Simulation summary

We ran r2SCAN on HSE06 geometries on Ga_As–S_As in gallium monoarsenide (charge state +1, S = 1, approximately Cs symmetry) (remark: the ground state is unsure) and found that its sum of As atomic spin populations is 0.84 electrons, its sum of Ga atomic spin populations is 1.15 electrons and its sum of S atomic spin populations is 0.00 electrons.